Within HSE06, a beryllium-for-germanium substitution (Be_Ge) in cristobalite-like GeSe2 (I-42d) is found to have a nearest-neighbour Be–Se distance, charge state 0 of 2.11 Å, a Be dopant offset from the lattice site at q = 0 of 0.67 Å, a nearest-neighbour Be–Se distance, charge state -2 of 2.21 Å and a Be dopant offset from the lattice site at q = -2 of 0.00 Å.